Calculated properties

Formula  Space group  Method  Lattice constant a [Å]  Lattice constant c [Å]  Density [g/cm³]  Mean distance to the nearest neighbour [Å]  Shortest distance from W to its first shell of neighbours [Å]  Longest distance from W to its first shell of neighbours [Å]
W3S2Se4  #156  HSE06+D3  3.223  19.98  8.607  2.474  2.409  2.507